DFT results

GGA-PBEsol run on tetragonal Zr3Ru2Pt (P4/mmm, No. 123), (001) biaxial strain, ε = +1% finished: theoretical band gap = 0.00 eV